DFT results

We ran HSE06 on Nb2Ti [Fd-3m, #227] (remark: doubtful: it includes the strain energy of another functional's geometry) and found that its formation energy from the elements is 0.3 eV/atom. We ran HSE06 on RuLaSr [Cmcm, #63] and found that its volume per atom is 32 Å^3/atom. When H5NI2 [Imm2, #44] is calculated with rVV10 (remark: without LO-TO splitting), the ω_max(Γ) is 3116 cm^-1. When AlGaZnS4 [I-4, #82] is calculated with r²SCAN (remark: without LO-TO splitting), the ω_max(Γ) is 447 cm^-1.